SnIn2Te4 (No. 166) by rev-vdW-DF2 => density 6.437 g/cm³, mean distance to the nearest neighbour 3.000 Å, lattice constant a 4.337 Å, lattice constant c 40.79 Å, mean distance from the In site to its 6 nearest neighbours 3.060 Å
TaMoS4, sheet, +1.5% biaxial strain in its plane by DFT-PBEsol => mean distance to the nearest neighbour 2.423 Å, height between the outermost atoms 3.080 Å, shortest distance from S to its first shell of neighbours 2.418 Å, longest distance from S to its first shell of neighbours 2.461 Å